First-principles data

crystal & symmetry & system & functional & remark & result & lab value \\
\hline
tetragonal BiIn & P4/nmm, #129 & (100) surface plane, d$_{slab}$ = 7.3 Å & PBEsol & doubtful & density of states within about 0.2 eV of the Fermi level 0.529 states/eV per atom & - \\
LaPd2Ge2 & I4/mmm & (100) surface, 8.7 Å film & PBE & - & density of states within about 0.2 eV of the Fermi level 0.624 states/eV per atom & - \\
NiCoSi$_2$ & - & (010) film, thickness ≈ 12 Å, indices referred to the ordered cell, Ir substituted for the outermost Co & PW91 & - & density of states within about 0.2 eV of the Fermi level 0.419 states/eV per atom & - \\
WMoSi4 & C2/m & (100) surface, 3.9 Å film & PBEsol & - & density of states within about 0.2 eV of the Fermi level 1.127 states/eV per atom & - \\
orthorhombic LaLuTe$_6$ & Amm2, #38 & sheet, 2L & optB88-vdW & - & density of states within about 0.2 eV of the Fermi level 0.235 states/eV per atom & - \\
marcasite FeTe$_2$ & - & (010) surface plane, d$_{slab}$ = 18.8 Å & r²SCAN & doubtful & density of states within about 0.2 eV of the Fermi level 0.316 states/eV per atom & - \\
B20 MnSi & - & - & r²SCAN & - & density of states within about 0.2 eV of the Fermi level 0.453 states/eV per atom; spin polarisation near the Fermi level 4.25 %; largest spin moment on one atom 2.085 μB & ordered moment = 0.4 μB (cubic B20, for Mn, helimagnetic ordered state) \\
tetragonal InCd & P4/nmm, #129 & (110) surface plane, d$_{slab}$ = 6.7 Å & PW91 & doubtful: the k-mesh, or the interpolation on it, may be too coarse & density of states within about 0.2 eV of the Fermi level 0.447 states/eV per atom & - \\